Q: What does r2SCAN meta-GGA give for BaAg2RuF8 in P2/m, #10?
A: The energy above hull is 63 meV/atom, the cohesive energy is 4.03 eV/atom and the density is 5.33 g/cm³.